Formula & Case & Method & Remark & E(segregated defect) − E(same defect in bulk Si) [eV] \\
\hline
diffusion of the B interstitial or interstitialcy along the Σ5 (210)[001] symmetric tilt grain boundary in diamond-cubic Si & charge 0 & DD-PBE0 & not checked against measurements; its electronic state is unsure & -1.03 \\